Calculated properties

PBEsol gives Y2RuNiZn (Imm2) (-2% biaxial strain in the (001) plane) a computed band gap of 0.00 eV.
HSE06 gives the Ta-Nb-Cr-Mo compound TaNb2Cr2Mo (Cmmm) a computed band gap of 0.00 eV.
HSE06 predicts that CsK3Zn2Se4 (cesium potassium zinc selenide) (Cm) has a computed band gap of 3.09 eV.
TASK predicts that CdZn5Te6 (cadmium zinc telluride) (P3m1) has a computed band gap of 2.25 eV.